Simulation summary

With r²SCAN, harmonic, we obtain for Al₃PdTh (I4mm, #107) (element: Al) a root-mean-square displacement of Al along one axis at 298 K by r2SCAN of 0.084 Å.